crystal	system	functional	remark	result
reaction WCl5(NiPr2)(g) → WCl4(NiPr2)(g) + Cl(g)	-	PBE0-D3(BJ)//ωB97X-D3(BJ)	not checked against measurements	bond dissociation energy at 0 K 1.89 eV
bare molybdenum (110) substrate	band of the antisymmetric deformation of CH3 bonded to two Mo and Pt (mixed with the antisymmetric deformation of CH3 bonded to Pt; the higher in wavenumber of 2 such; one mode per cell) at the reacting site after the step Pt(MeCp)Me3 → Pt(MeCp)Me2* + Me*, lateral cell size 1.1 nm²	r²SCAN+rVV10	such values missed their lab check in r2SCAN+rVV10; other bonds also changed, which the equation doesn't show; the product may have lower forms	harmonic wavenumber 1447 cm-1; harmonic wavenumber with D in place of H 1044 cm-1
β-Si3N4(0001) with 6.0 NH2/nm² and 6.0 NH/nm²	band of the N-H stretch of weakly hydrogen-bonded NH bonded to two Si (one mode per cell) at the reacting site after the step Ru(chd)(CO)3 → Ru(chd)(CO)2* + CO (chd = 1,3-cyclohexadiene), lateral cell size 1.5 nm²	r²SCAN+rVV10	such values missed their lab check in r2SCAN+rVV10; the product may have lower forms	harmonic wavenumber 3457 cm-1; harmonic wavenumber with D in place of H 2525 cm-1
silicon-I	interstitial Mn atom adjacent to a substitutional Ga dopant (Mn_i–Ga_Si), charge +1, spin 5/2, about C3v symmetry, nucleus: Si with 4 Si at 2.34 to 2.36 Å, 4.86 Å from the atom with the most spin, mean of 3 alike	r²SCAN on HSE06 geometries	the isotropic part lacks core polarization	isotropic ²⁹Si hyperfine coupling a -4.85 MHz; axial ²⁹Si hyperfine coupling b (A∥ = a + 2b) -0.94 MHz